Calculated properties

We ran rVV10 on the point defect Sn_Ta (site 1 of 2) in 4Hc-tantalum diselenide (1 in every 12 substituted) and found that its mean density of states in a window of roughly ±0.4 eV centred on EF is 0.661 states/eV per atom.
We ran AM05 on the point defect V_Al^{0} in TaIrCoAl (P4mm) (calculated in a cell of 32 atoms) and found that its mean density of states in a window of roughly ±0.4 eV centred on EF is 0.733 states/eV per atom.